CsInBr₃ (R3̄, no. 148), neutral vacant bromine site, supercell size: 30 atoms, reference: pure elements
functional: HSE06 hybrid DFT
remark: doubtful: it includes the strain energy of another functional's geometry
E_f: 2.20 eV